Calculated properties

At the transition-state theory on r2SCAN+rVV10 level, tetrakis(ethylmethylamido)hafnium adsorbed on bare W(110) (1.13 nm² cell) (remark: crowded by its periodic images) shows an Arrhenius parameter Ea of molecular desorption at 250 °C of 3.83 eV, a log₁₀ of the Arrhenius prefactor for desorption of the intact molecule, in s⁻¹, at 250 °C of 23.9, a log10(k_des/s⁻¹) for molecular desorption at 150 °C of -21.7, a log10(k_des/s⁻¹) for molecular desorption at 250 °C of -12.9, a log10(k_des/s⁻¹) for molecular desorption at 350 °C of -7.0 and a log10(k_des/s⁻¹) for molecular desorption at 450 °C of -2.8.
According to transition-state theory on HSE06-D3(BJ)//r2SCAN+rVV10, bis(tert-butylimido)bis(dimethylamido)molybdenum adsorbed on a full inhibitor layer of trimethoxy(propyl)silane (bound by Si(nPr)(OMe)3 + H* → SiC5H13O2* + CH4O; 2.8 per nm²), less one molecule per cell, on a-SiO₂ with a surface OH coverage of 4.1 per nm² (in-plane cell area 1.45 nm²) (remark: not checked against measurements; one patch of a glass that a learned potential made; the slab has a lower form; with estimated vibrations) has an Arrhenius parameter Ea of molecular desorption at 250 °C of 0.89 eV, a log10(k_des/s⁻¹) for molecular desorption at 150 °C of 9.1, a log10(k_des/s⁻¹) for molecular desorption at 250 °C of 11.2 and a log10(k_des/s⁻¹) for molecular desorption at 350 °C of 12.5.
According to transition-state theory on optB88-vdW//r2SCAN+rVV10, MoO2Cl2 adsorbed on a full inhibitor layer of butanal (bound by butanal → C4H7O* + ½ H2; 5.9 per nm²) on pristine Mo(110) (in-plane cell area 1.54 nm²) (remark: not checked against measurements; it binds more strongly between the inhibitors; the adsorbed precursor is ionized, so this holds only at about one per cell; with estimated vibrations) has an Arrhenius parameter Ea of molecular desorption at 400 °C of 0.63 eV, a log10(k_des/s⁻¹) for molecular desorption at 250 °C of 10.3, a log10(k_des/s⁻¹) for molecular desorption at 400 °C of 11.7 and a log10(k_des/s⁻¹) for molecular desorption at 550 °C of 12.6.
At the transition-state theory on rev-vdW-DF2//r2SCAN+rVV10 level, (cyclopentadienyl)tris(dimethylamido)hafnium adsorbed on a full inhibitor layer of butylamine (bound by BuNH2 + OH* → C4H10N* + H2O; 4.2 per nm²) on amorphous HfO2 with 6.7 OH per nm² (1.19 nm² cell) (remark: not checked against measurements; one patch of a glass that a learned potential made; with estimated vibrations) shows an Arrhenius parameter Ea of molecular desorption at 250 °C of 0.64 eV, a log10(k_des/s⁻¹) for molecular desorption at 150 °C of 11.5 and a log10(k_des/s⁻¹) for molecular desorption at 250 °C of 12.9.
At the transition-state theory on r2SCAN+rVV10 level, TiCl4 adsorbed on a full inhibitor layer of acetic acid (bound by AcOH + NH2* → C2H3O2* + NH3; 4.3 per nm²) on a-Si₃N₄ surface bearing 4.3 NH₂ groups and 4.3 NH groups per nm² (in-plane cell area 1.16 nm²) (remark: not checked against measurements; one patch of a glass that a learned potential made; the slab has a lower form; with estimated vibrations) shows an Arrhenius parameter Ea of molecular desorption at 250 °C of 1.11 eV, a log₁₀ of the Arrhenius prefactor for desorption of the intact molecule, in s⁻¹, at 250 °C of 17.6, a log10(k_des/s⁻¹) for molecular desorption at 150 °C of 4.4, a log10(k_des/s⁻¹) for molecular desorption at 250 °C of 6.9 and a log10(k_des/s⁻¹) for molecular desorption at 350 °C of 8.6.
According to transition-state theory on optB88-vdW//r2SCAN+rVV10, bis(ethylcyclopentadienyl)ruthenium adsorbed on a full inhibitor layer of trimethoxy(propyl)silane (bound by Si(nPr)(OMe)3 → SiC6H15O3* + ½ H2; 1.9 per nm²), less one molecule per cell, on pristine Ru(0001) (in-plane cell area 1.57 nm²) (remark: not checked against measurements; with estimated vibrations) has an Arrhenius parameter Ea of molecular desorption at 250 °C of 1.43 eV, a log10(k_des/s⁻¹) for molecular desorption at 150 °C of 1.4, a log10(k_des/s⁻¹) for molecular desorption at 250 °C of 4.7 and a log10(k_des/s⁻¹) for molecular desorption at 350 °C of 6.9.
At the transition-state theory on r2SCAN+rVV10 level, tricarbonyl(2,3-dimethylbutadiene)ruthenium adsorbed on a full inhibitor layer of acetic acid (bound by AcOH → C2H3O2* + ½ H2; 5.6 per nm²), less one molecule per cell, on bare TiN(100) surface (in-plane cell area 1.78 nm²) (remark: not checked against measurements; with estimated vibrations) shows an Arrhenius parameter Ea of molecular desorption at 250 °C of 1.19 eV, a log₁₀ of the Arrhenius prefactor for desorption of the intact molecule, in s⁻¹, at 250 °C of 20.2, a log10(k_des/s⁻¹) for molecular desorption at 150 °C of 6.1, a log10(k_des/s⁻¹) for molecular desorption at 250 °C of 8.8 and a log10(k_des/s⁻¹) for molecular desorption at 350 °C of 10.6.
According to transition-state theory on HSE06-D3(BJ)//r2SCAN+rVV10, MoO2Br2 adsorbed on hydroxylated m-ZrO₂(1̄11) with 4.5 bridging OH/nm² (in-plane cell area 1.33 nm²) (remark: not checked against measurements; includes a rearrangement of the surface; the adsorbed molecule has a nearly broken bond) has an Arrhenius parameter Ea of molecular desorption at 250 °C of 2.85 eV, a log10(k_des/s⁻¹) for molecular desorption at 150 °C of -15.8, a log10(k_des/s⁻¹) for molecular desorption at 250 °C of -9.3, a log10(k_des/s⁻¹) for molecular desorption at 350 °C of -4.9 and a log10(k_des/s⁻¹) for molecular desorption at 450 °C of -1.8.